Within PBEsol on HSE06 geometries, Zr-site Rh (RhZr) in monoclinic O₂Zr (P2₁/c) (charge 0, spin 1/2, about C1 symmetry, nucleus: O with 1 Rh at 1.97 Å and 2 Zr at 2.17 to 2.21 Å, 1.97 Å from the atom with the most spin) is found to have an isotropic ¹⁷O hyperfine coupling a of -4.83 MHz, an axial ¹⁷O hyperfine coupling b (A∥ = a + 2b) of -20.7 MHz, a quadrupole coupling eQVzz/h of ¹⁷O of -5.28 MHz and a net spin on the atom (in its Voronoi cell) of 0.136 electrons.
Within DD-PBE0 on HSE06 geometries, the Sr–Li complex (Sr_Hf–Liᵢ) in m-HfO₂ (charge 0, spin 1/2, about C1 symmetry, nucleus: O with 1 O at 2.11 Å and 4 Hf at 2.17 to 2.70 Å, with the most spin) (remark: this charge is never the stable one) is found to have an isotropic ¹⁷O hyperfine coupling a of -76.3 MHz, an axial ¹⁷O hyperfine coupling b (A∥ = a + 2b) of -87.6 MHz, a quadrupole coupling eQVzz/h of ¹⁷O of -8.30 MHz and a net spin on the atom (in its Voronoi cell) of 0.536 electrons.
Within PBEsol on HSE06 geometries, the Mg–N complex (MgAl–NO) in α-Al₂O₃ (R-3c) (charge 0, spin 1, about C1 symmetry, nucleus: O with 4 Al at 1.85 to 2.01 Å, 2.63 Å from the atom with the most spin) is found to have an isotropic ¹⁷O hyperfine coupling a of -3.58 MHz, an axial ¹⁷O hyperfine coupling b (A∥ = a + 2b) of -5.59 MHz, a quadrupole coupling eQVzz/h of ¹⁷O of 1.59 MHz and a net spin on the atom (in its Voronoi cell) of 0.064 electrons.
Within hybrid DFT (HSE06), the Si–Sr complex (SiHf–SrHf) in ordered Hf₀.₅Zr₀.₅O₂ (Pc) (polar orthorhombic phase, Hf and Zr in alternate (001) planes, charge -1, spin 1/2, about C1 symmetry, nucleus: O with 1 O at 2.07 Å, 1 Hf at 2.14 Å and 2 Zr at 2.15 to 2.27 Å, with the most spin) (remark: this charge is never the stable one) is found to have an isotropic ¹⁷O hyperfine coupling a of -80.7 MHz, an axial ¹⁷O hyperfine coupling b (A∥ = a + 2b) of -95.8 MHz, a quadrupole coupling eQVzz/h of ¹⁷O of -9.67 MHz, a field-gradient asymmetry η of 0.22, a net spin on the atom (in its Voronoi cell) of 0.600 electrons and a net s spin on the atom (in its PAW sphere) of 0.014 electrons.